Simulation summary

According to LAK, Sb substituting for Si (next to 3 Co, 5 Hf and 1 Si) in Hf3CoSi3 (C2/m) (16.7% Sb) (remark: doubtful: the average over energy may be far from the value at the Fermi level itself, and can even change the other way) has a density of states within about 0.4 eV of the Fermi level of 0.426 states/eV per atom.
According to DFT-HSE06, iridium incorporated on the niobium sublattice in wolframite InNbO₄ (1/4 substitution) has a calculated widest gap near the Fermi level of 1.440 eV, a calculated gap between filled and empty levels of 1.440 eV, a net spin moment of the cell of 2 μB and a largest spin moment on one atom of 0.971 μB.
At the BEEF-vdW level, the (10-11) facet of Rh₄Co (R-3m, No. 166) (d_slab = 9.2 Å) (remark: doubtful: it includes the strain energy of another functional's geometry) shows a surface energy of 2.3 J/m2.
At the DFT-PBEsol level, ZnSnBiSb (Cc, No. 9) shows a density of 6.614 g/cm³, a mean distance to the nearest neighbour of 2.687 Å, a lattice constant a of 8.987 Å, a lattice constant b of 8.992 Å, a lattice constant c of 7.806 Å and a β of the conventional cell of 124.9 °.
According to DFT-r2SCAN, In substituting for Mg in Rb2MgMnF6 (Fm-3m) (1 in 4) (remark: doubtful) has a substitution energy of 5.6 eV.
At the DFT-PBEsol level, the (11-20) facet of Cu₂AsCl (P3m1, No. 156) (d_slab = 5.0 Å) shows a surface energy of 0.2 J/m2.
At the DFT-HSE06 level, the (001) facet of Zn₂SiF₈ (C2/m, No. 12) (d_slab = 8.5 Å) shows a surface energy of 0.1 J/m2.
According to DFT-PBEsol, Pb₃CdSn₂Te₆ (Pm, No. 6) has a density of states within about 0.4 eV of the Fermi level of 0.135 states/eV per atom.
According to DFT-HSE06, cadmium incorporated on the tin sublattice in Cu3Au-type Pt₃Sn (1/8 substitution) has a density of states within about 0.4 eV of the Fermi level of 0.333 states/eV per atom.
According to r2SCAN+D3(BJ), the (11-20) facet of Sr₂RhGa (R3m, No. 160) (d_slab = 10.7 Å) has a calculated band gap of 0.0 eV.
According to mBJ, niobium incorporated on the scandium sublattice in delafossite ScCuO₂ (R-3m, No. 166) (1/7 substitution) (remark: doubtful) has a net spin moment of the cell of 2 μB and a largest spin moment on one atom of 1.623 μB.
According to DFT-r2SCAN, the (110) surface of B4CO4 (I-4) (8.1 Å film) has a calculated band gap of 4.7 eV.
At the DFT-PBEsol level, WRu₆Al₅ (Cmmm, No. 65) shows a calculated band gap of 0.0 eV.
At the DFT-r2SCAN level, the (11-20) facet of CaCdPH (P6₃mc, No. 186) (d_slab = 10.5 Å) shows a surface energy of 0.8 J/m2.
At the DFT-HSE06 level, a neutral missing oxygen atom (next to 1 Fe) in Sr₄FeSbO₈ (Cmmm, No. 65) (28-site supercell, all Δμ = 0 relative to the elemental phases) (remark: not the ground state; doubtful: it includes the strain energy of another functional's geometry) shows a formation energy of 4.7 eV.
At the SCAN level, TiRu₃Al₂ (P4/mmm, No. 123) shows a density of states within about 0.4 eV of the Fermi level of 0.598 states/eV per atom.
According to DD-RSH-CAM, a neutral missing phosphorus atom (next to 2 Al and 2 In) in In₂Al₃P₂As₃ (Cm, No. 8) (30-atom host supercell) has a largest spin moment on one atom of 0.162 μB.
According to TM, the (11-20) surface of V (Im-3m) (10.7 Å film) (remark: doubtful: it includes the strain energy of another functional's geometry) has a surface energy of 2.9 J/m2. When V (bcc, Im-3m) is measured, the mean surface energy is 2.5 J/m².
According to PET-OMat-S (machine-learned potential), FePdNi₂Pt (P1, No. 1) has a shear modulus (Hill average) of 71.82 GPa, a Young's modulus (Hill average) of 187.4 GPa, a highest zone-centre vibration of the computed cell of 253.4 cm⁻¹, an energy of mixing from FePdNi3 and FePdPt3 in the P-1 structure of -24.76 meV/atom, a Poisson's ratio (Hill average) of 0.304 and a longitudinal speed of sound in a polycrystal of 4.596 km/s.
According to DFT-PBEsol, the (11-20) facet of Nb₄InB₂P (P-6m2, No. 187) (d_slab = 4.9 Å) has a work function of 4.1 eV.
According to PET-OMat-S (machine-learned potential), PdNi2 (P-3m1) has a bulk modulus of 187 GPa.
According to DFT-r2SCAN, phosphorus incorporated on the silicon sublattice (site 6 of 6) in Ge₄Si₃ (Imm2, No. 44) (1/12 substitution) has a lattice constant a of 3.946 Å, a lattice constant b of 3.937 Å, a lattice constant c of 38.74 Å, a mean distance from the doped site to its 4 nearest neighbours of 2.417 Å and a change in volume per atom of -0.250 %.
According to DFT-r2SCAN, the (001) surface of CaAgGa4 (C2/m) (15.5 Å film) has a calculated band gap of 0.0 eV.
According to SevenNet-0+D3(BJ) (machine-learned potential), NbV3O10 (P1) has a bulk modulus of 94 GPa.